DFT-HSE06 run on ordered AlGaSe1.5S0.5Te in Cm, periodic 1/1 multilayer finished: calculated Eg = 2.55 eV
DFT-r2SCAN run on CuRu4 in C2/m finished: calculated Eg = 0.00 eV
DFT-HSE06 run on SnSe2 in I-42d finished: calculated Eg = 2.35 eV; vs measured: SnSe2 (P-3m1): band gap 1.0 eV
DFT-HSE06 run on TaMoRhCu5 in Amm2, periodic 1/1 multilayer finished: calculated Eg = 0.00 eV